Simulation summary

We ran r²SCAN+rVV10 on the etch step *OH + *OH → *O + H2O(g) (H2O forming from OH and a neighbouring OH; once the site has reacted with 2 HF) on bare (1-102)-oriented α-Al2O3 surface (1.22 nm² surface cell) (remark: charges from the smooth valence density) and found that its Bader charge on the reacting H in the TS is 0.68 e. When the reaction O-H* + InMe3 → O-InMe2* + CH4 (first ligand exchange) on α-quartz SiO2(10-10) (7.6 vicinal silanols nm⁻²) (1.31 nm² surface cell) is calculated with r²SCAN+rVV10, the Bader charge on the reacting H atom in the transition state is 0.48 e, the Bader charge on the reacting In atom in the transition state is 1.38 e and the Bader charge on the reacting C atom in the transition state is -0.45 e.